When cyclo-CCH2CH2CHCHCH2CH2CH adsorbed on Ru(0001) is calculated with rev-vdW-DF2, the nearest surface Ru distance from adsorbate C is 2.03 Å, the nearest surface Ru distance from adsorbate H is 1.86 Å, the d_max(C-C) within the adsorbate is 1.54 Å and the maximum C–H bond distance in the adsorbate is 1.18 Å.